First-principles data

* Na₂PdGeO₄ (#164): GGA-PBEsol density 4.347 g/cm^3, mean nearest-neighbour distance 2.092 Å, a 3.161 Å, unit cell dimension c 12.76 Å, avg. NN distance at the Pd site (6 neighbors) 2.076 Å
* AuMg₄As₃ (#187): GGA-PBEsol density 5.017 g/cm^3, mean nearest-neighbour distance 2.699 Å, a 4.713 Å, unit cell dimension c 8.930 Å, avg. NN distance at the Au site (6 neighbors) 2.721 Å
* HfTaCN (P4/mmm): GGA-PBEsol density 14.33 g/cm^3, mean nearest-neighbour distance 2.229 Å, a 3.153 Å, unit cell dimension c 4.492 Å, avg. NN distance at the Ta site (6 neighbors) 2.235 Å
* HfZrNb₂O₈ (#8): GGA-PBE density 5.822 g/cm^3, mean nearest-neighbour distance 2.054 Å, a 11.11 Å, b 4.003 Å, unit cell dimension c 8.023 Å, β (conventional cell) 111.1 degrees
* TlGaF₄ (#119): LDA density 6.146 g/cm^3, mean nearest-neighbour distance 1.942 Å, a 7.401 Å, unit cell dimension c 3.453 Å, avg. NN distance at the Tl site (8 neighbors) 2.768 Å
* ordered Ga₀.₅In₀.₅Sb (#156): LDA density 5.788 g/cm^3, mean nearest-neighbour distance 2.673 Å, a 4.410 Å, unit cell dimension c 7.293 Å, avg. NN distance at the In site (4 neighbors) 2.762 Å
* wurtzite AlP (#186): GGA-PBEsol density 2.355 g/cm^3, mean nearest-neighbour distance 2.365 Å, a 3.859 Å, unit cell dimension c 6.337 Å, avg. NN distance at the P site (4 neighbors) 2.367 Å; vs measured: AlP (cubic, F-43m): density 2.4 g/cm³ (300 K)
* GaBP₂ (#115): GGA-PBE density 3.720 g/cm^3, mean nearest-neighbour distance 2.149 Å, a 3.510 Å, unit cell dimension c 10.33 Å, avg. NN distance at the B site (4 neighbors) 2.063 Å
* TaMoN₂Br₂ (#187): PBE+D3(BJ) density 8.555 g/cm^3, mean nearest-neighbour distance 2.363 Å, a 3.086 Å, unit cell dimension c 10.94 Å, avg. NN distance at the Ta site (6 neighbors) 2.624 Å
* rock-salt TiB (#225): GGA-PBEsol density 4.305 g/cm^3, mean nearest-neighbour distance 2.245 Å, a 4.490 Å, avg. NN distance at the B site (6 neighbors) 2.245 Å; vs measured: TiB (Pnma): density 4.5 g/cm³
* PbTiO₃ (#38): r²SCAN density 8.004 g/cm^3, mean nearest-neighbour distance 1.989 Å, a 3.908 Å, b 5.621 Å, unit cell dimension c 5.725 Å, avg. NN distance at the Ti site (6 neighbors) 2.001 Å; vs measured: PbTiO3 (P4mm): density 7.9 g/cm³ (single crystal)
* AgMg₂InSe₄ (#8): GGA-PBE density 4.361 g/cm^3, mean nearest-neighbour distance 2.593 Å, a 14.14 Å, b 4.287 Å, unit cell dimension c 7.480 Å, β (conventional cell) 99.52 degrees
* BiAsTe (#156): PBE+D3(BJ) density 7.919 g/cm^3, mean nearest-neighbour distance 2.899 Å, a 4.191 Å, unit cell dimension c 17.02 Å, mean first-shell distance ⟨R⟩ for the As site 2.874 Å
* Si₂GeSb₄ (#11): GGA-PBE density 4.417 g/cm^3, mean nearest-neighbour distance 2.666 Å, a 11.03 Å, b 4.114 Å, unit cell dimension c 11.12 Å, β (conventional cell) 113.3 degrees
* Ti2TaRu3Ge3 (Amm2): GGA-PBE density 9.604 g/cm^3, mean nearest-neighbour distance 2.549 Å, a 3.719 Å, b 11.32 Å, unit cell dimension c 6.556 Å, mean first-shell distance ⟨R⟩ for the Ru site 2.742 Å
* gamma′-Fe4C (Pm-3m), spins alternating (111) planes: GGA-PBE density 7.223 g/cm^3, mean nearest-neighbour distance 2.042 Å